ZrIr2Pd (P4/mmm) by DFT (PBEsol) → ΔE_f -0.70 eV/atom